Simulation summary

According to GW (G0W0 from r2SCAN), Pb4SnSe2Te3 (R-3m) has a calculated band gap of 0.7 eV. According to r2SCAN, ScTaCoSi2 (C2/m) has a mean density of states in a window of roughly ±0.2 eV centred on EF of 0.599 states/eV per atom. At the rev-vdW-DF2 level, tetragonal CSe₂ (P4₂/mnm, #136) (at a pressure of 1.5 GPa) shows an electron effective mass m* of 0.68 m₀. At the r2SCAN level, monoclinic HfAsO₄F (C2/m, #12) (remark: doubtful) shows an electron effective mass m* of 0.78 m₀. According to WC, rhombohedral La₃Au₃Bi₂AsH₃ (R3, #146) (remark: doubtful: it includes the strain energy of another functional's geometry) has an E_form of -0.7 eV per atom. According to PBEsol, Cd3Be2Te5 (Imm2) has an E_form of -0.3 eV per atom. At the PBEsol level, rhombohedral Mg₄ZnTe₅ (R3m, #160) shows a Debye temperature from elastic constants of 187.3 K. According to rVV10, cubic Ne (Im-3m, #229) (remark: doubtful: two programs disagree under rVV10) has an atomic volume of 18 Å^3/atom.